First-principles data

interstitial Ir in amorphous HfO2, charge +1, mean over cells | r²SCAN (remark: a learned potential made the glass) | strain energy of the amorphous host at the migration saddle point 2.80 eV